When a surface Mo atom (bonded to H and 10 Mo; level with the adsorbate-free surface's top heavy atom; one of 2 alike) beside reacted SiH3(NiPr2) (split into C6H16NSi (on Mo) and H (on Mo)) on bare Mo(110) (coverage 0.89 per nm²) is calculated with r2SCAN+rVV10 (remark: other products may be lower), the bond length Mo-H is 1.93 Å, the shortest bond length Mo-Mo is 2.66 Å and the longest bond length Mo-Mo is 3.14 Å.